Crystal, Theory, Remark, "Adatom adsorption energy, E_ads = E(slab+atom) − E(slab) − E(atom) [eV]"
"lone Mo adatom on the Ge-alloyed Cu(111) surface, with Ge in 25% of top-layer sites", GGA-PBEsol, the same calculation in r2SCAN+rVV10 missed its lab check on metal adatoms; the added element's arrangement is assumed, -2.716
Ru self-adatom on Ru(0001) with 25 at.% Mo in the outermost layer, GGA-PBEsol, the same calculation in r2SCAN+rVV10 missed its lab check on metal adatoms; the added element's arrangement is assumed, -6.433
"lone Ru adatom on the Zr-alloyed Mo(110) surface, with Zr in 25% of top-layer sites", RPBE, the same calculation in r2SCAN+rVV10 missed its lab check on metal adatoms; the added element's arrangement is assumed, -5.862
a single Mo adatom on W(110) with Zn in a quarter of its top layer, RPBE, the same calculation in r2SCAN+rVV10 missed its lab check on metal adatoms; the added element's arrangement is assumed, -4.992